Simulation summary

crystal, space group, system, functional, result
cubic NaTaO3, Pm-3m, "+3% biaxial strain in the (001) plane, other dimensions held", SevenNet-0 (machine-learned potential), "energy relative to the unstrained cell 32.80 meV/atom; mean in-plane stress, positive in tension 13.00 GPa"
Ru3SiGe4, "P3m1, trigonal", "(0001) biaxial strain, ε = -2.25%", PET-OMat-S (machine-learned potential), "energy relative to the unstrained cell 8.075 meV/atom; mean in-plane stress, positive in tension -3.127 GPa"
InGa2Sb3, Imm2, +2% biaxial strain in the (001) plane, PET-MAD-S 1.6 (machine-learned potential), "energy relative to the unstrained cell 5.157 meV/atom; mean in-plane stress, positive in tension 1.321 GPa"
ordered Mg0.5Hg0.5S, "R3m, rhombohedral", "(0001) plane strained biaxially by -3.6%, remaining dimensions unchanged", DFT-PBEsol, "energy relative to the unstrained cell 28.30 meV/atom; mean in-plane stress, positive in tension -5.624 GPa"
4H-SiC, -, "(0001) biaxial strain, ε = -1.6%", DFT-r2SCAN, "energy relative to the unstrained cell 10.84 meV/atom; mean in-plane stress, positive in tension -10.75 GPa"
Hf2TiO6, "C222, orthorhombic", strained +3.6% in shear between [100] and [010], DFT-PBE, energy relative to the unstrained cell 1.382 meV/atom; shear stress 0.540 GPa
Co4Mn3, "R-3m, rhombohedral", "(0001) biaxial strain, ε = -1%", MEAM (force field), "energy relative to the unstrained cell 2.207 meV/atom; mean in-plane stress, positive in tension -3.165 GPa"
YScGaN3, Cm, +1.5% biaxial strain in the (001) plane, DFT-PBEsol, "energy relative to the unstrained cell 5.675 meV/atom; mean in-plane stress, positive in tension 5.097 GPa"